First-principles data

Calculations on an O atom (in C6H20HfN3O3Zr; bonded to H, Zr and Hf) of the adsorbed product of the step Zr-O-H* + Hf(NMe2)4 → Zr-O-Hf(NMe2)3* + HNMe2 (earlier: ZrCl4 binds at O-H and loses Cl as HCl, then H2O replaces the grafted group's Cl with OH, releasing HCl (three times)) on hydroxylated α-cristobalite SiO₂(101) (single silanols, 4.9 OH/nm²) (coverage 0.61 per nm²) with r2SCAN+rVV10 (remark: the product may have lower forms) yield a r(O-H) of 0.96 Å, a r(O-Zr) of 2.06 Å, a r(O-Hf) of 2.31 Å and a height z (z = 0 at the top heavy atom of the adsorbate-free surface) of 2.5 Å.
Calculations on an O atom (in F4HMoO; bonded to H and Mo; accepting 2 H bonds from O) of the adsorbed product of the step O-MoF5* + H2O → O-MoF4(OH)* + HF (earlier: MoF6 binds at O-H and loses F as HF) on hydroxylated α-Al₂O₃(0001) (15.3 bridging OH/nm²) (coverage 0.73 per nm²) with r2SCAN+rVV10 (remark: the product may have lower forms) yield a r(O-H) of 0.97 Å, a r(O-Mo) of 1.93 Å, a length of the shortest hydrogen bond accepted from O (H to acceptor) of 1.93 Å and a height z (z = 0 at the top heavy atom of the adsorbate-free surface) of 2.4 Å.
With r2SCAN+rVV10, we obtain for an O atom (in OH; bonded to H, and to Si of the surface) of reacted acetic acid (split into C2H3O (on Co and Si) and OH (on Si)) on clean Si-Co-Si trilayer-terminated CoSi₂(111) (coverage 0.91 per nm²) (remark: other products may be lower) a r(O-H) of 0.97 Å, a length of the O-Si bond to the substrate of 1.66 Å and a height z (z = 0 at the top heavy atom of the adsorbate-free surface) of 1.6 Å.
Calculations on a surface O atom (bonded to H and Hf, and to Hf of the adsorbate; 0.1 Å above the adsorbate-free surface's top heavy atom) beside reacted HfCp(NMe2)3 (split into C9H17HfN2 (on O) and C2H7N (with H from the slab, with no bond to the surface)) on OH-terminated amorphous HfO₂ (6.7 OH nm⁻²) (coverage 0.84 per nm²) with r2SCAN+rVV10 (remark: one small patch, and a learned potential made the glass; other products may be lower) yield a r(O-H) of 0.96 Å, a r(O-Hf) of 2.09 Å and a distance from surface O to the bonded Hf atom of the adsorbate of 2.30 Å.
Calculations on an O atom (bonded to H and O, and to Al of the surface) of intact adsorbed H2O2 on bare AlN(101̄0) surface (coverage 1.08 per nm²) with r2SCAN+rVV10 (remark: at best metastable, as a reacted form is lower) yield a r(O-H) of 0.97 Å, a r(O-O) of 1.47 Å, a length of the O-Al bond to the substrate of 1.91 Å and a height z (z = 0 at the top heavy atom of the adsorbate-free surface) of 1.8 Å.
Calculations on an O atom (in OH; bonded to H, and to Si of the surface; donating an H bond to N) of reacted atomic O (turned into OH (with H from the slab, on Si)) on β-Si3N4(0001) with 6.0 Si-H and 6.0 NH per nm² (coverage 0.67 per nm²) with r2SCAN+rVV10 (remark: other products may be lower) yield a r(O-H) of 0.97 Å, a length of the O-Si bond to the substrate of 1.64 Å, a H···A contact length of the donated hydrogen bond (A = N) of 2.01 Å and a height z (z = 0 at the top heavy atom of the adsorbate-free surface) of 1.2 Å.
With r2SCAN+rVV10, we obtain for an O atom (bonded to H and C, and to Zr of the surface; donating an H bond to O) of intact adsorbed acetylacetone (enol) on OH-terminated m-ZrO₂(1̄11) (4.5 bridging OH nm⁻²) (coverage 0.75 per nm²) (remark: at best metastable, as a reacted form is lower; a bond of the surface opens) a r(O-H) of 1.03 Å, a r(O-C) of 1.36 Å, a length of the O-Zr bond to the substrate of 2.48 Å, a H···A contact length of the donated hydrogen bond (A = O) of 1.50 Å and a height z (z = 0 at the top heavy atom of the adsorbate-free surface) of 0.8 Å.
With r2SCAN+rVV10, we obtain for a surface O atom (bonded to H and 3 Y; level with the surface's top heavy atom; one of 3 alike) of bixbyite (Ia-3) Y₂O₃ with a hydroxylated (111) face carrying bridging OH at an areal density of 3.1 nm⁻² a r(O-H) of 0.96 Å, a length of the shortest oxygen–yttrium bond of 2.41 Å and a longest O-Y bond distance of 2.80 Å.
Calculations on a surface O atom (bonded to H and Ir, and to Si of the adsorbate; donating an H bond to Cl; 1.0 Å above the adsorbate-free surface's top heavy atom) beside reacted SiHCl3 (split into Cl2Si (on Ir and O), H (on O) and Cl (on Ir)) on Ir(111) surface with a 1/4 ML (2×2) oxygen overlayer in fcc hollow sites (coverage 0.98 per nm²) with r2SCAN+rVV10 (remark: other products may be lower) yield a r(O-H) of 0.99 Å, a r(O-Ir) of 2.29 Å, a distance from surface O to the bonded Si atom of the adsorbate of 1.70 Å and a H···A contact length of the donated hydrogen bond (A = Cl) of 2.10 Å.
Calculations on a surface O atom (bonded to H and Si, and to Al of the adsorbate; donating an H bond to O; level with the adsorbate-free surface's top heavy atom) beside intact adsorbed AlHMe2 on (2×1)-reconstructed Si(100) surface with one Si–OH and one Si–H per dimer, all Si–OH on the same side of the row (coverage 0.85 per nm²) with r2SCAN+rVV10 yield a r(O-H) of 0.98 Å, a r(O-Si) of 1.73 Å, a distance from surface O to the bonded Al atom of the adsorbate of 1.93 Å and a H···A contact length of the donated hydrogen bond (A = O) of 2.02 Å.
Calculations on a surface O atom (bonded to H and 3 Mg; level with the surface's top heavy atom; one of 12 alike) of (111) facet of MgO, hydroxylated to 13.1 bridging OH per nm² with r2SCAN+rVV10 yield a r(O-H) of 0.95 Å, a length of the shortest oxygen–magnesium bond of 2.01 Å and a longest O-Mg bond distance of 2.02 Å.
With r2SCAN+rVV10, we obtain for an O atom (in Cl2HOTi; bonded to H and Ti, and to Ti of the surface) of the adsorbed product of the step O-TiCl3* + H2O → O-TiCl2(OH)* + HCl (earlier: TiCl4 binds at O-H and loses Cl as HCl) on hydroxylated anatase TiO2(001), with 4.7 terminal OH per nm² (coverage 0.78 per nm²) (remark: the real surface's full reconstruction is left out; the product may have lower forms) a r(O-H) of 0.96 Å, a r(O-Ti) of 1.95 Å, a length of the O-Ti bond to the substrate of 2.00 Å and a height z (z = 0 at the top heavy atom of the adsorbate-free surface) of 0.5 Å.
Calculations on a surface O atom (bonded to H, Ga and In; level with the adsorbate-free surface's top heavy atom) beside reacted acetic acid (split into C2H3O2 (on In and Zn) and H (on O)) on bare amorphous InGaZnO4 (coverage 0.86 per nm²) with r2SCAN+rVV10 (remark: one small patch, and a learned potential made the glass; other products may be lower) yield a r(O-H) of 0.96 Å, a r(O-Ga) of 1.87 Å and a r(O-In) of 2.13 Å.
Calculations on an O atom (bonded to H, and to Ti of the surface) of intact adsorbed OH on bare TiN(100) (coverage 0.86 per nm²) with r2SCAN+rVV10 yield a r(O-H) of 0.96 Å, a length of the O-Ti bond to the substrate of 1.86 Å and a height z (z = 0 at the top heavy atom of the adsorbate-free surface) of 2.0 Å.
With r2SCAN+rVV10, we obtain for an O atom (bonded to H and C, and to Ru of the surface; donating an H bond to O) of intact adsorbed tBuOH on Ru(0001), with a quarter layer of O in hcp hollows (2×2) (coverage 0.99 per nm²) a r(O-H) of 0.97 Å, a r(O-C) of 1.48 Å, a length of the O-Ru bond to the substrate of 2.23 Å, a H···A contact length of the donated hydrogen bond (A = O) of 2.01 Å and a height z (z = 0 at the top heavy atom of the adsorbate-free surface) of 1.0 Å.
With r2SCAN+rVV10, we obtain for an O atom (bonded to H and C, and to Ru of the surface) of intact adsorbed MeOH on bare RuAl(110) (coverage 1.00 per nm²) a r(O-H) of 0.96 Å, a r(O-C) of 1.44 Å, a length of the O-Ru bond to the substrate of 2.26 Å and a height z (z = 0 at the top heavy atom of the adsorbate-free surface) of 2.4 Å.
With RPBE, we obtain for a nearest-neighbor Oᵢ–Hᵢ pair in germanium (at the measured lattice, charge +1, C2 symmetry) an O–H bond length at the defect (64-site supercell, single k-point) of 0.985 Å.
Calculations on a surface O atom (bonded to H and 2 Zn; accepting an H bond from O; 0.1 Å above the adsorbate-free surface's top heavy atom) beside the adsorbed product of the step O-H* + Hf(NMe2)4 → O-Hf(NMe2)3* + HNMe2 on hydroxylated wurtzite ZnO(0001), with 5.6 bridging OH per nm² (coverage 0.92 per nm²) with r2SCAN+rVV10 (remark: the slab has an unscreened polarization field; the product may have lower forms) yield a r(O-H) of 0.96 Å, a length of the shortest oxygen–zinc bond of 2.08 Å, a longest O-Zn bond distance of 2.11 Å and a d(H···A) of the H-bond accepted from O of 1.73 Å.